{"compound": "cubic gallium arsenide (GaAs)", "space_group": "F-43m", "system": "Sn_Ga at the perfect screw dislocation, Burgers vector 1/2⟨110⟩, line along ⟨110⟩, core structure: glide set, reconstructed with a double period, one defect per 16.0 Å of line", "method": "r2SCAN meta-GGA", "nearest-neighbor distance of Sn at the dislocation core, charge state +1 [Å]": 2.59, "Löwdin charge on Sn at the dislocation core in charge state +1 [e]": 0.36, "separation between the most favourable binding site and the centre of the dislocation core in charge state +1 [Å]": 1.2, "excess Voronoi cell volume in the defect-free core at its preferred segregation site (charge state +1) [%]": 5.5}
{"compound": "single Sn impurity in hydrogenated a-SiC with 42% H", "system": "charge state q = +1, lowest-energy site per supercell, averaged over supercells", "method": "r2SCAN meta-GGA", "remark": "this method missed its lab check; the glass is a bond-switching model", "separation of the tin atom from its closest neighbor [Å]": 2.07}